Simulation summary

transition-state theory on RPBE//r2SCAN+rVV10 predicts that the etch step (*O)3SiF + HF(g) + NH3(g) → (*O)2SiF2 + *OH + NH3(g) (HF breaking the Si-O back bond, with NH3 as the proton's relay; once the site has reacted with 1 HF) on bare α-quartz SiO2(0001) closed by siloxane bridges (supercell cross-section 1.44 nm²) (remark: r2SCAN+rVV10 missed its lab check on barriers) has a log10 of the rate constant in s⁻¹ for reaction from the adsorbed state at 25 °C of 3.4, a log10 of the rate constant in s⁻¹ for reaction from the adsorbed state at 250 °C of 6.6 and a log10 of the rate constant in s⁻¹ for reaction from the adsorbed state at 600 °C of 8.4. transition-state theory on r2SCAN+rVV10 predicts that the reaction N-TaCl4* + N2H4 → N-TaCl3(NHNH2)* + HCl (co-reactant's ligand exchange; following N-H* + TaCl5 → N-TaCl4* + HCl; the grafted Ta is bonded to one N of the surface; one surface proton has also moved) on β-Si3N4(0001) surface with 6.0 NH2/nm² and 6.0 NH/nm² (slab area 1.50 nm² per cell) (remark: this method missed its lab check on barriers; a higher saddle may lie on the way; other bonds change too; the products lie above the transition state) has a log10 of the rate constant (s⁻¹) for reaction from the adsorbed state at 400 °C of 2.4.